Computed values

According to r2SCAN, Bi$_{Ta}$ (7-fold site) in Ta$_{3}$B$_{4}$ in #71 (1 in 15) has an a-axis length of 3.126 Å, a cell parameter along the b axis of 3.340 Å, a cell length c of 14.19 Å, a mean dopant–neighbour distance over the 7 closest atoms of 2.593 Å and a ΔV/V (per-atom volumes) of 2.758 %.
At the r2SCAN level, RuIr5 in Cmmm shows an a-axis length of 3.832 Å, a cell parameter along the b axis of 11.50 Å and a cell length c of 3.833 Å.
According to r2SCAN, a vanadium atom occupying a Si lattice site in ZrSiO$_{4}$ in #141 (1 in 8) has an a-axis length of 6.644 Å, a cell length c of 6.027 Å, a mean dopant–neighbour distance over the 4 closest atoms of 1.756 Å and a ΔV/V (per-atom volumes) of 1.274 %.
At the r2SCAN level, ZrTiNbN3 in C2/c shows an a-axis length of 5.396 Å, a cell parameter along the b axis of 9.422 Å, a cell length c of 5.395 Å, a crystallographic density D$_{x}$ of 7.029 g/cm3, a mean nearest-neighbour (NN) spacing of 2.170 Å and a ∠(a, c) of the conventional cell of 109.3 °.
According to r2SCAN, P$_{S}$ (site 1 of 4) in Zn$_{7}$S$_{4}$Se$_{3}$ in #160 (8.33% P) has an a-axis length of 3.890 Å, a cell length c of 67.04 Å, a mean dopant–neighbour distance over the 4 closest atoms of 2.312 Å and a ΔV/V (per-atom volumes) of 0.092 %.
At the r2SCAN+D3(BJ) level, V2TiMoS8 in Pmm2 shows an a-axis length of 3.202 Å, a cell parameter along the b axis of 11.95 Å and a cell length c of 5.583 Å.
At the r2SCAN level, Sr$_{La}$ (6-fold site) in La$_{3}$Al$_{2}$ in #127 (1 in 18) shows an a-axis length of 8.137 Å, a cell length c of 4.797 Å, a mean dopant–neighbour distance over the 6 closest atoms of 3.455 Å and a ΔV/V (per-atom volumes) of 0.604 %.
According to rVV10, HCuTlSeO5 in P21/m (remark: not the ground state) has an a-axis length of 4.597 Å, a cell parameter along the b axis of 5.979 Å and a cell length c of 9.100 Å.